Calculated properties

At the SevenNet-l3i5 (machine-learned potential) level, ScGaAl2N4 in P1 shows a total energy with respect to the Pm configuration with 46% unlike-atom pairs of -6.013 meV atom⁻¹.